{"compound": "silicon carbide", "space_group": "P63mc, no. 186", "system": "substitutional O on the Si site at the (4,4) quadruple Shockley stacking fault on the (0001) plane, 4H polytype, Zhdanov notation read toward the Si face, charge state 0, relative to the same defect at the bulk h site", "method": "HSE06 on r²SCAN geometries (VASP)", "remark": "not checked against measurements", "site energy at 0.9 Å from the fault center toward the anion face (hexagonal stacking) [eV]": -0.008, "E_site at d = 1.6 Å from the fault center (cation-face side, cubic layer) [eV]": -0.008}